Simulation summary

- RbMg₂Zn₂As₃ (space group No. 115): PBE0 calculated band gap 2.16 eV
- orthorhombic FeSi₂, (100) plane strained biaxially by -3%: TASK calculated band gap 1.05 eV; vs observed: unstrained FeSi2 (β, Cmce): band gap = 0.89 eV (direct, optical absorption)
- wolframite-type ScTaO4 (space group P2/c), -2.4% uniaxial strain along [010]: GW (G₀W₀@HSE06) calculated band gap 6.47 eV
- TiMo2S8 (space group C2/m): DFT-HSE06 calculated band gap 0.00 eV
- WRu2Co (space group Pmm2), on the lattice of NbRu2Co: DFT-HSE06 calculated band gap 0.00 eV
- PdCu₄ (space group No. 84), (001) plane strained biaxially by +2.4%: DFT-HSE06 calculated band gap 0.00 eV
- CrIBr₂ (space group No. 5), ferromagnetically ordered: DFT-r2SCAN calculated band gap 1.51 eV
- FeNb2Ga2 (space group P4/mbm): optB88-vdW calculated band gap 0.00 eV
- SrAu₂ZnSn (space group No. 22), I4̄m2 ordering: SG4 calculated band gap 0.00 eV
- HfZrTi₂Ni₄Si₄ (space group No. 8): DFT-r2SCAN calculated band gap 0.00 eV
- LuScO3 (space group R3m): DFT (LDA) calculated band gap 2.81 eV
- Ge₆Se₅Te (space group No. 12), 2 GPa: BEEF-vdW calculated band gap 0.19 eV